Tl2Ti2O5 (C2/m)
functional: hybrid DFT (HSE06)
calculated direct band gap: 3.37 eV

nickel digermanide (NiGe$_2$) (Fm$\bar{3}$m)
functional: DFT (r2SCAN)
B$_0$: 122 GPa

GeSiB$_{38}$As$_{38}$ (P3), (10$\bar{1}$1)-oriented surface
functional: DFT (r2SCAN)
remark: may be polar
surface formation energy: 1.73 J m⁻²

Zr$_4$C$_3$Cl$_2$ (P$\bar{3}$m1), gap: HSE06, wavelength: 193, period: 100, width: 30, height: 150
functional: r2SCAN, with independent particles
optical constant n of the film at a wavelength of 193 nm: 2.19
film k at 193 nm: 1.36

Ag2BiZn2AlTe2O12 (I41/acd)
functional: DFT (r2SCAN)
atomic volume: 12.7 Å³ per atom

yttrium pyrogermanate (Y$_2$Ge$_2$O$_7$) (C2/m)
functional: hybrid DFT (HSE06)
calculated band gap: 5.93 eV

cubic perovskite barium metasilicate
functional: r2SCAN0
formation energy from the elements: -2.76 eV per atom
experimental value: BaSiO3 (P212121): formation enthalpy = -1623.6 kJ/mol (298 K)

Rb4Cu6O5 (P31m)
functional: Boltzmann equation in r2SCAN+U
off-diagonal share of the phonon thermal conductivity at 300 K in an r2SCAN+U BTE calculation: 34.00 %
κ$_L$,max/κ$_L$,min at 300 K from the r²SCAN+U phonon BTE: 1.46
smallest principal value of the lattice thermal conductivity tensor at 300 K from the Boltzmann transport equation with r²SCAN+U: 0.42 W/(m K)
mean relative phonon linewidth at 300 K (BTE, r2SCAN+U): 4.90 %
average lattice thermal conductivity at 300 K (r2SCAN+U): 0.55 W/(m K)

Mn$_2$TiO$_6$ (P$\bar{3}$1m)
functional: r2SCAN+U
atomic volume: 9.5 Å³ per atom

MgTe$_9$ (C2), temperature: 600, bands: hse06, carriers: holes, doping: 19
functional: phonons at Γ and the response to a field (r2SCAN+rVV10)
static dielectric constant used in AMSET: 35.4
effective polar optical phonon energy: 12 meV

Sr$_3$Cu$_4$O$_8$ (P2$_1$/c)
functional: r2SCAN+U
calculated direct band gap: 0.73 eV

TiSe$_5$ (Cmcm)
functional: r2SCAN+D4
remark: only rough, in a semimetal
principal plasma energy ratio ħω_p,mid/ħω_p,max: 0.57

SrZn$_2$As$_2$ (P$\bar{3}$m1), temperature: 600, bands: hse06, carriers: electrons, doping: 19
functional: perturbation theory (r2SCAN)
ε$_∞$ (AMSET input): 10.8

SrSc$_4$Si$_5$O$_{17}$ (P2$_1$/m), (010)-oriented surface
functional: DFT (r2SCAN)
surface formation energy: 1.33 J m⁻²

AgHg$_2$GaTe$_4$ (Pmn2$_1$)
functional: HSE06+D3
formation energy from the elements: -0.24 eV per atom

TlNbO$_2$Cl$_2$ (Amm2)
functional: r2SCAN+rVV10
atomic volume: 21.3 Å³ per atom

Cd$_4$Ge$_3$SiAs$_8$ (P$\bar{4}$), wavelength: 850, thickness: 800, diameter: 10, bias: 2.8, gap: HSE06, bands: hse06
functional: a photodiode's simulation (drift-diffusion, with HSE06's gap and carriers and r2SCAN+rVV10's spectrum)
photodiode f$_{3dB}$: 93.40 GHz
QE at 850 nm: 94 %
efficiency-bandwidth product: 88.24 GHz
photocurrent density at saturation: 34173.8 A/cm²

calcium indium sulfide (CaIn$_2$S$_4$) (Cccm), (011)-oriented surface
functional: DFT (r2SCAN)
surface formation energy: 0.22 J m⁻²

LaAcTc2O10 (P-4m2)
functional: hybrid DFT (HSE06)
calculated direct band gap: 3.10 eV
calculated E$_g$ (with SOC): 2.86 eV

TiMo$_2$C$_2$ (R$\bar{3}$m), spin-orbit: if heavy
functional: isotropic Eliashberg theory in r2SCAN
isotropic Migdal–Eliashberg critical temperature: 12.8 K

α-quartz GeO2 (P3121)
functional: hybrid DFT (HSE06)
calculated band gap: 5.47 eV
experimental value: band gap = 6.6 eV (hexagonal, quartz type)

YSiTe$_3$ (R$\bar{3}$)
functional: r2SCAN+rVV10
ρ: 5.01 g/cm^3
energy above the lowest-energy combination of other phases: 6 meV/atom
cohesive energy of the solid: 4.24 eV per atom

V$_2$WO$_6$ (P$\bar{3}$1m)
functional: r2SCAN+U
remark: the magnetic order is undecided
net magnetization: 0.00 μB/atom

MnPd2 (Pnma)
functional: DFT (r2SCAN)
largest atomic magnetic moment: 4.16 μB
spontaneous magnetization: 0.00 T
magnitude of the spin polarisation of the Fermi-level density of states: 0.00 %
E(lowest non-FM order) − E(FM): -87 meV per magnetic atom
experimental value: ordered moment = 4 μB (orthorhombic, powder, for Mn, sample with 32 at% Mn, neutron diffraction)